Computed values

BaPt2Al [R-3m] by DFT-r2SCAN → formation energy -0.96 eV per atom
C6H16Cu2N2O12 [P-1] by r²SCAN+rVV10 → formation energy -0.82 eV per atom
CuNiCoS4 [Imma] by DFT-r2SCAN → formation energy -0.49 eV per atom
Hf4TiN5 [R-3m] by DFT-r2SCAN → formation energy -1.88 eV per atom
Ba2CuAu [Pmc21] by DFT-r2SCAN → formation energy -0.39 eV per atom
ScW2Mo3 [P4/mmm] by DFT-r2SCAN → formation energy 0.08 eV per atom
L21 Co2CrSi by DFT-r2SCAN → formation energy -0.32 eV per atom
Tl2PuBr6 [P-31m] by r²SCAN+rVV10 → formation energy -1.29 eV per atom